Calculations on an Au interstitial in indium mononitride (InN) with DFT-HSE06 yield a distance from the Au atom to its nearest neighbour, N (charge +1) of 2.00 Å. Calculations on Au on In's site in InAl7N8 [Cm] (an ordered alloy) with DD-RSH-CAM yield a distance from the Au atom to its nearest neighbour, N (charge -1) of 2.15 Å, a displacement of the Au atom from the lattice site (charge -1) of 0.12 Å, a distance from the Au atom to its nearest neighbour, N (charge -2) of 2.15 Å and a displacement of the Au atom from the lattice site (charge -2) of 0.30 Å.